Computed values

- C8H10N6O5 (space group P2_1, no. 4): HSE06 calculated energy band gap 3.43 eV
- Co5IrNi4 (space group P1, no. 1): r²SCAN Co 3d contribution to N(EF) in states per eV per Co atom 0.70, Ni 3d contribution to N(EF) in states per eV per Ni atom 0.65, Ir 5d contribution to N(EF) in states per eV per Ir atom 0.52
- InO3P (space group P-42_1c, no. 114): r2SCAN+rVV10 convex hull distance ΔE_hull 182 meV per atom, cohesive energy per atom 4.87 eV/atom, calculated density 4.11 g/cm³
- S3Sc4Se (space group P6_3/mmc, no. 194): r²SCAN Sc 3d contribution to N(EF) in states per eV per Sc atom 0.74, Se 4p contribution to N(EF) in states per eV per Se atom 0.042, S 3p contribution to N(EF) in states per eV per S atom 0.043
- RuScTa2 (space group Immm, no. 71): r²SCAN L* value 80, a* (CIELAB colour) -1, CIELAB b* 0.00, CIELAB chroma C* 1
- Ir3MgZr2 (space group P4/mmm, no. 123): r²SCAN unscreened Drude plasma frequency ħω_p 4.90 eV, unscreened plasma energy (minimum over polarisation directions) 3.92 eV, lowest bulk plasmon energy 12.18 eV, solar absorptance of an opaque sample 42 %, T_lum (film thickness 10 nm) 23 %, spectral width of the hyperbolic regime 0.00 eV
- C11H8O3 (space group C2/c, no. 15): r2SCAN+rVV10 conduction-band effective mass at 19° from [10−1] 1.2 m₀, effective electron mass in the b direction 1.9 m₀, conduction-band effective mass at 17° from [101] 11 m₀
- Br6I2Na3U (space group C2/m, no. 12): r2SCAN+U valence-band effective DOS at 300 K 1.4e+21 cm⁻³, energy separation to the next valence band of the same spin 0.00 eV, energy separation between the spin-up and spin-down valence-band maxima 0.00 eV
- Cu6SiZn2 (space group C2/m, no. 12): r²SCAN interband contribution to ε2 at 0.5 eV 87, interband contribution to ε2 at 0.75 eV 40, interband contribution to ε2 at 1 eV 30, interband contribution to ε2 at 1.25 eV 17, interband contribution to ε2 at 1.5 eV 10, interband contribution to ε2 at 2 eV 9.8
- F6SnTl2Zn (space group R-3, no. 148): r²SCAN Tl 6s orbital occupancy per atom 1.9, thallium 6s band centre (filled states only, valence band top at zero) -3.63 eV, Tl 6p orbital occupancy per atom 0.5, thallium 6p band centre (filled states only, valence band top at zero) -4.33 eV, Zn 3d orbital occupancy per atom 10, zinc 3d band centre (filled states only, valence band top at zero) -4.64 eV
- CrLiO14P4V (space group P1, no. 1): r2SCAN+U magnetization M 0.19 μB/atom
- YO(NO3) (yttrium oxynitrate) (space group Pcca, no. 54): r2SCAN+rVV10 valence band DOS mass 10 m₀, valence-band effective DOS at 300 K 8.4e+20 cm⁻³, ΔE(VB1–VB2) 0.00 eV